When Al2Te4Se (I4/m) is calculated with PET-OMAD-S (machine-learned potential), the C$_{44}$ is 22.41 GPa, the ω$_{max}$(Γ) of the simulation cell is 327.2 1/cm, the formation energy referenced to the I4/m phases of Al$_{2}$Se$_{5}$ and Al$_{2}$Te$_{5}$ is 78.33 meV/atom, the isotropic Poisson ratio (VRH) is 0.157, the polycrystalline longitudinal elastic wave velocity v$_{l}$ is 3.180 km s⁻¹ and the isotropic aggregate V$_{S}$ is 2.029 km s⁻¹.